Simulation summary

Within r²SCAN+rVV10, the reaction O-H* + HfCl4 → O-HfCl3* + HCl at a full inhibitor layer of aniline (bound by aniline + NH2* → C6H6N* + NH3; 3.8 per nm²), less one molecule per cell, on aminated m-HfO2(001) with 3.8 bridging NH2/nm² and 3.8 bridging OH/nm² (1.06 nm² surface unit cell) (remark: not checked against measurements; the slab has a lower form) is found to have a reaction energy (from the separated reactants to the separated products) of -0.63 eV.